Simulation summary

* Na5InF8 [R-3m], started as C2/m: PET-MAD-S 1.6 (machine-learned potential) relative energy E_rel (reference: R-3m structure) 0.00 meV/atom
* Au7Ge [Fm-3m]: PET-OMAD-S (machine-learned potential) G_VRH 6.91 GPa, modulus of elasticity (Hill average) 20.42 GPa, elastic stiffness constant C11 151.9 GPa, elastic stiffness constant C12 145.8 GPa, elastic stiffness constant C44 11.93 GPa, polycrystalline Poisson's ratio ν (Hill average) 0.477
* GaHg2LiTe4 [I-42m]: PET-OMat-S (machine-learned potential) G_VRH 13.58 GPa, modulus of elasticity (Hill average) 35.29 GPa, elastic stiffness constant C11 41.17 GPa, elastic stiffness constant C12 23.07 GPa, elastic stiffness constant C13 24.02 GPa, elastic stiffness constant C33 39.20 GPa
* AlInPSb [Pmc21]: r2SCANh calculated energy band gap 1.26 eV